First-principles data

[r²SCAN+rVV10] antiperovskite Rb3AuO (Pm-3m) (remark: with spin-orbit coupling): energy relative to the most stable decomposition products = 46 meV/atom
[DFT (r2SCAN)] HfZr2CTe (#63): mean specific surface energy of the Wulff polyhedron = 1.27 J/m², dominant facet family's share of the equilibrium crystal shape (ECS) area = 31 %, flatness of the minimum-surface-energy crystal shape = 1.57, particle elongation (Gibbs–Wulff construction) = 1.26, degree of sphericity of the equilibrium crystal habit = 0.88, E_f of a 5 nm nanoparticle = -0.669 eV/atom
[hybrid DFT (HSE06)] Mg15Ga4O21 (#8): ΔE_f = -2.58 eV/atom
[DFT (r2SCAN)] Mg3CdZn2As4 (#105): ΔE_f = -0.48 eV/atom
[DFT (PBEsol)] YHf6N9 (R-3): elastic shear modulus = 93 GPa, Young's modulus E = 236 GPa
[hybrid DFT (HSE06)] AlCrTa2O8 (#44): volume = 10.6 A^3/atom
[DFT (r2SCAN)] famatinite-type In0.75Ga0.25As (#121): ΔE_f = -0.40 eV/atom
[DFT (r2SCAN)] La3NbO7 (Pnma): ΔE_f = -3.58 eV/atom
[the study of a defect (r²SCAN, against HSE06's band edges)] Be3WN4 (Pmn21), V on Be's site: ΔH_f of the defect at E_F = E_VBM + E_g/2 in its most favorable growth limit = 1.50 eV
[DFT (r2SCAN)] TiFe14Co26Ni4Cu2Ga16Ge (Pm), (001) surface: r2SCAN molecular adsorption energy of NH3 = -1.19 eV
[DFT (r2SCAN)] CoV(BO3)2 (#148): ΔE_f = -2.29 eV/atom
[hybrid DFT (HSE06)] Ba2CuH5 (#40): calculated smallest direct gap = 3.21 eV, calculated band-gap energy (incl. SOC) = 2.59 eV